ωB97M-V//r2SCAN+rVV10 with a CCSD(T) cluster correction gives the etch step (*O)2SiF2 + CF3(g) → (*O)SiF2• + *OCF3 (CF3• breaking the Si-O back bond, from the O side; once the site has reacted with 1 HF) on non-crystalline SiO₂ with 4.1 F atoms per square nanometre (one Si at the site coordinated before the step to F at 1.56 and 1.57 Å and O at 1.60 and 1.60 Å, 1.45 nm² simulation cell) (remark: this method missed its lab check on barriers; a structure isn't fully relaxed; one patch of a glass that a learned potential made; one site of one small amorphous model; semilocal DFT tends to lower or remove radicals' barriers; the surface is metastable, as it has a lower form) a transition-state energy (relative to the separated reactants) of 3.67 eV.